formula & space group & system & functional & remark & result & measured \\
\hline
InGaAl2P4 & I-42m & (100) surface, 5.6 Å film & optB88-vdW & doubtful: it includes the strain energy of another functional's geometry & specific surface energy 1.05 J/m² & - \\
YScN2 & I41/amd & - & hybrid DFT (HSE06) & - & calculated energy band gap 1.00 eV & - \\
Ni$_{3}$Ti & P6$_{3}$/mmc & - & MEAM (force field) & - & V/N 12.1 A^3/atom & - \\
As$_{2}$CoLa & P4/nmm & neutral arsenic-on-cobalt antisite (As$_\text{Co}$), 32-atom cell, from the pure elements & DFT (r2SCAN) & - & formation enthalpy 1.68 eV & - \\
Pt4S3Se5 & - & Bi substituting for Pt (site 4 of 4) in a sheet, 8.33% Bi & vdW-DF2 & doubtful & CBM depth below vacuum 5.15 eV & - \\
TiTaNiAu & P4mm & (110) surface, 6.7 Å film & DFT (r2SCAN) & - & nearest-neighbor distance averaged over all atoms 2.564 Å; film thickness t from the outermost nuclear positions 4.684 Å; minimum distance between any two atoms 2.431 Å & - \\
Al$_{6}$Cu$_{3}$Ir & P3m1 & (11-20) facet, 4.1 Å film & hybrid DFT (HSE06) & - & calculated energy band gap 0.00 eV & - \\
Ag$_{2}$Al$_{9}$Ca$_{3}$ & C2/m & tin-on-aluminum substitution (Sn$_\text{Al}$) (8-fold site), 1 in 18 & MS-PBEl & - & density of states N(E) averaged over approximately E$_{F}$ ± 0.4 eV 0.282 states/eV per atom & - \\
orthorhombic nickel monosilicide & Pnma & (001) facet, 5.5 Å film & DFT (r2SCAN) & - & work function φ 4.30 eV & NiSi (Pnma): work function 4.7 eV \\
lithium strontium orthosilicate & I-42m & neutral silicon-on-lithium antisite (Si$_\text{Li}$), 32-atom cell, from the pure elements & DFT (r2SCAN) & - & formation enthalpy 5.57 eV & - \\
AlCo$_{2}$Fe & Fm-3m & silver-on-iron substitution (Ag$_\text{Fe}$), 1 in 8 & DFT (r2SCAN) & - & a-axis length 5.697 Å; mean dopant–neighbour distance over the 8 closest atoms 2.511 Å; relative variation of the volume per atom 2.050 % & - \\
MnRhNiGa & F-43m & neutral Ga-on-Ni antisite, 32-atom cell, from the pure elements & SevenNet-0 (machine-learned potential) & - & formation enthalpy 0.67 eV & - \\
CaMgAl & P-62m & - & DFT-PBEsol & - & density of states N(E) averaged over approximately E$_{F}$ ± 0.4 eV 0.538 states/eV per atom & - \\
Pd$_{2}$Se$_{3}$Sn & P-3m1 & (0001) facet, 10.0 Å film & DFT-PBEsol & - & density of states N(E) averaged over approximately E$_{F}$ ± 0.2 eV 0.609 states/eV per atom & - \\
tantalum diselenide & C2/m & - & HSE06+D3(BJ) & - & E$_{form}$ -0.92 eV atom⁻¹ & - \\
Ca$_{2}$MgPd$_{2}$ & Immm & (100) facet, 8.6 Å film & DFT (r2SCAN) & - & density of states N(E) averaged over approximately E$_{F}$ ± 0.2 eV 0.493 states/eV per atom & - \\